Simulation summary

At the PBEsol (partly with r²SCAN force constants) + T-matrix and Boltzmann transport level, Ni on C's site in 3C-SiC [F-43m] (neutral) (remark: the same calculation in r2SCAN missed its lab check; may not be converged in the phonon mesh; from a small supercell, whose images affect the defect strongly; the force constants are rough) shows a concentration of defects at which the phonon thermal conductivity at 300 K falls by 10% of 9.3e+17 per cm³ and a concentration of defects at which the phonon thermal conductivity at 300 K falls by 50% of 1.8e+19 per cm³.
According to HSE06 (partly with r²SCAN force constants) + T-matrix and Boltzmann transport, Ni on the Al site in 2H-aluminum nitride (uncharged, 3 unpaired electrons per defect, mean over crystal directions) (remark: the same calculation in r2SCAN missed its lab check; leaves out scattering by the defect's spin or reorientation) has a concentration of defects at which the phonon thermal conductivity at 300 K falls by 10% of 7.9e+18 per cm³ and a concentration of defects at which the phonon thermal conductivity at 300 K falls by 50% of 1.4e+20 per cm³.